[PBEsol] hexagonal GaInO3, neutral indium-on-gallium antisite (InGa), cell size N_atoms = 30: theoretical widest gap in the density of states around EF = 1.533 eV, theoretical highest occupied to lowest unoccupied eigenvalue gap = 1.533 eV; vs measured: undoped GaInO3 (β-Ga2O3 type, C2/m): band gap = 3.3 eV (approximate)
[r2SCAN] Sn2S3Se in #44, substitutional arsenic impurity at the sulfur site (AsS) (site 2 of 3), on 1 of 12 sublattice sites: substitution energy E_sub = 1.92 eV
[r²SCAN+D3(BJ)-ATM] Ca3GeO in #74, neutral hydrogen interstitial (H_i), cell size N_atoms = 30: theoretical highest occupied to lowest unoccupied eigenvalue gap = 0.000 eV
[PBEsol] Al4PAs3 in Amm2, C substituting for As (site 2 of 2), 16.7% C: a-axis lattice constant = 3.874 Å, lattice parameter b = 7.706 Å, c = 10.96 Å, mean dopant–neighbour distance over the 4 closest atoms = 2.018 Å, relative variation of the volume per atom = -7.981 %
[PBE] GeSi2N4 in #6: theoretical band gap = 3.60 eV
[PW91] 3R-MoSSe in #160, ultrathin sheet, 4-layer-thick film (remark: doubtful): conduction band minimum below the vacuum level = 5.74 eV
[r2SCAN] SnPb3Se4 in Pm-3m: ω_max(Γ) of the simulation cell = 85.54 1/cm
[LDA] thenardite (sodium sulfate) in #70, (010) surface, 4.8 Å thick: IP = 6.71 eV
[Stillinger-Weber (force field)] Zn2Hg3SeTe4 in #160: elastic stiffness constant C44 = 15.67 GPa
[CHGNet 0.3.0 (machine-learned potential)] AlSc3N4(010) surface in #12, 7.7 Å thick: surface energy γ = 1.49 J/m^2
[PBE+D3(BJ)] HfSTe in #156, ultrathin sheet, 5-layer-thick film: average distance from each atom to its closest neighbor = 2.651 Å, vertical height h between the lowest and highest atoms = 28.21 Å, mean spacing of neighbouring layers = 6.245 Å
[PBE] GeSiO4 in Cmmm, neutral O vacancy (next to 2 Ge and 1 Si), 24-atom cell, from the pure elements (remark: doubtful: it includes the strain energy of another functional's geometry): defect formation enthalpy ΔHf = 4.38 eV
[LDA] Al2GaInO6 in #146: harmonic average of the effective mass of holes over crystal directions = 1.680 m0, energy of mixing ΔE_mix (reference states: GaAlO3 and InAlO3, both in space group R3c) = 17.05 meV/atom
[r²SCAN+rVV10] aluminum arsenide, (10-10) slab, approximately 14 Å thick: IP = 5.62 eV
[PBEsol] galena (lead sulfide) in #225: a-axis lattice constant = 5.903 Å; vs measured: a = 5.936 Å (galena)
[PBE+D3(BJ)] Ga2SeS in P-3m1, sheet, 2 layers: average distance from each atom to its closest neighbor = 2.410 Å, vertical height h between the lowest and highest atoms = 12.64 Å, mean spacing of neighbouring layers = 8.001 Å